Calculated properties

hybrid DFT (HSE06) predicts that Hg$_2$ZnTe$_3$ in P3m1 has a calculated band-gap energy of 0.34 eV.

DFT (r2SCAN) gives NiAs-type palladium monotelluride (-0.75% biaxial strain in the (0001) plane) a product of resistivity and electron mean free path in the ab plane of 13.58 10⁻¹⁶ Ω m², a product of resistivity and electron mean free path along the c direction of 7.197 10⁻¹⁶ Ω m², an energy relative to the unstrained structure of 1.193 meV per atom and an average in-plane stress (tensile positive) of -1.161 GPa.